Simulation summary

CW$_2$Zn (R$\bar{3}$m, No. 166) by SevenNet-0 (machine-learned potential) (remark: doubtful: it relaxed to a cell whose proportions differ from the given one's by over 8%; without LO-TO splitting) → top optical phonon 680 cm⁻¹
1T-PtS$_2$, biaxially strained by +3% in the (10$\bar{1}$0) plane, cell otherwise fixed by rVV10 → theoretical smallest direct gap 0.667 eV
CCl$_2$F$_2$ (Fdd2, No. 43), under an applied pressure of 3 GPa by rev-vdW-DF2 (remark: doubtful) → hole mass (harmonic mean over directions) 5.395 m_e
NpSn$_3$ (P4/mmm, No. 123), (100) in-plane biaxial strain of +0.5% by hybrid DFT (HSE06) → net moment 0.00 μB per atom